Simulation summary

When the point defect Si(B) in tetragonal sodium tetrahydridoborate (P42/nmc) is calculated with r2SCAN with HSE06 band edges (remark: further charges may be stable), the emission FWHM at room temperature for hole capture in charge state -1 is 0.88 eV.